First-principles data

compound; symmetry; case; functional; electron work function [eV]
RuNi; -; (101) film, about 8 Å thick ({111} on the underlying cubic axes); PBE+SOC; 4.86
(100)-oriented MnFeB2 surface; Pmn2_1; 8.9 Å thick film; PBEsol; 4.84
(10-10)-oriented ordered Ga0.5Al0.5 surface; R-3m; 10.0 Å thick film; r²SCAN; 4.20
iron palladium (FePd); R-3m; (11-20)-oriented surface, 6.7 Å thick film; PBE; 4.15